First-principles data

the gas-phase ligand exchange TaCp(CO)4 + Al(CH3)3 → Ta(CH3)(CO)4 + Al(CH3)2Cp was studied in ωB97X-D3(BJ), where its Ta-C distance (new bond, first product) equals 2.21 Å, its Mayer bond order of the new Ta-C bond in the first product equals 0.98, its q_Hirshfeld(Ta) in product 1 equals 0.39 e, its r(Al–C) for the bond formed in the second product equals 2.26 Å, its Mayer's bond order for the new aluminum-carbon bond in the second-listed product equals 1.88 and its Hirshfeld charge at the Al center of the second product equals 0.50 e.